First-principles data

Q: What does a constant relaxation time in r²SCAN with spin-orbit coupling give for CdAs2 in I4122 (temperature: 300, doping: 18)?
A: The thermoelectric power from the band structure alone at an electron density of 10¹⁸ cm⁻³ and 300 K is -353 uV/K and the p-type Seebeck coefficient S at 10¹⁸ cm⁻³ and 300 K (CRTA) is 496 uV/K.